DFT results

a Si dangling bond (backed by two C and one N) with P in place of the Si near the interface of nitrided SiO2 on 4H-SiC(11-20), 0.7 Å into the 4H-SiC from interface 1; HSE (remark: one site in one model; shallow levels aren't counted); stable charge state at the VBM of 4H-SiC: 1 e; stable defect charge in the n-type limit (E$_{F}$ = E$_{CBM}$) of 4H-SiC: 0.00 e